[MS-PBEl] Bi1 Ca1 Pd1(110) slab [F-43m], 11.8 Å thick film: density of states within about 0.2 eV of the Fermi level = 0.583 states/eV per atom
[r2SCAN] lithium hafnium chloride (Li₂HfCl₆), Se_{Cl} defect in a sheet, 1 out of 24: substitution energy = 3.1 eV